According to r2SCAN meta-GGA, interfacial Ru in the Mo(110)/Si<sub>3</sub>N<sub>4</sub>(0001) coincidence interface (beta polymorph of Si<sub>3</sub>N<sub>4</sub>) (area per solute 1.05 nm², supercell with 15:2 surface cells, rotation angle 19.5°, in-plane strains in Si<sub>3</sub>N<sub>4</sub> of 3.6% and 1.5%) (remark: not checked against measurements; an idealized interface, with no sites tried inside the Si3N4; the fracture surfaces are metastable) has a free-surface segregation energy from a substitutional site in bulk Mo (negative if bound) (solute on the Mo fracture surface) of -0.63 eV.